Task: estimate the SCAN result for PbI4 (space group P-43m).
Answer: theoretical band gap 0.00 eV

Task: estimate the PBE0@PBE result for thortveitite-type Mg2As2O7 (space group C2/m).
Answer: theoretical band gap 5.63 eV

Task: estimate the LDA (VWN) result for trigonal Te (space group P3221).
Answer: theoretical band gap 0.00 eV
As measured, Te (P3221) has a band gap of 0.33 eV (0 K).

Q: What does r2SCAN give for tetragonal VHfCN (space group P4/mmm) (at the lattice parameters of TiHfCN)?
A: The theoretical band gap is 0.00 eV.

Q: What does r2SCAN give for tetragonal La3Ta2N3O4 (space group I-4m2) (under uniaxial strain of -2.25% in the [110] direction)?
A: The theoretical band gap is 0.00 eV.

Task: estimate the GFN1-xTB (tight binding) result for monoclinic Ge2Si5C5 (space group Cm) (at 4.5 GPa).
Answer: theoretical band gap 0.00 eV

Q: What does r2SCAN give for orthorhombic ordered Ba2Hf0.5Zr0.5PbO6 (space group Cmmm) (at the lattice parameters of Ba4HfZrTi2O12)?
A: The theoretical band gap is 1.40 eV.

Task: estimate the PBEsol result for tetragonal Ru-Ni-Al compound RuNi6Al (space group P4/mmm) (under uniaxial strain of +1.6% in the [110] direction).
Answer: theoretical band gap 0.00 eV